Adsorbed atomic O on the (110) surface of NiAl (Pm-3m) (unreconstructed, with the step along [1-11], on the vicinal (5 4 -1) surface with terraces 10.5 Å wide, one O per 9.9 Å of step, with O at the step, bonded to 1 Al of the terrace, 1 Al of the step's foot and 1 Ni of the terrace) was studied in DFT (PBEsol), where its z − z(unrelaxed step edge) equals -0.90 Å, its lateral distance from the unrelaxed step edge (positive towards the lower terrace) equals 2.88 Å and its nearest O–Al separation equals 1.79 Å.